Simulation summary

| Formula | Space group | Case | Method | Remark | Result |
|---|---|---|---|---|---|
| ZnCsP | P-6m2 | - | MACE-MPA-0+D3(BJ) (machine-learned potential) | - | enthalpy of formation -0.40 eV atom⁻¹ |
| Al2Ir | Immm | - | r2SCAN | - | calculated band gap Eg 0.00 eV |
| Mg2Cd2HgSe5 | Imm2 | - | HSE06 | - | calculated band gap Eg 1.90 eV |
| SnCa3F2 | Cmcm | biaxially strained by +1.6% in the (001) plane, cell otherwise fixed | r2SCAN | without LO-TO splitting | highest optical phonon frequency at Γ 397 cm^-1 |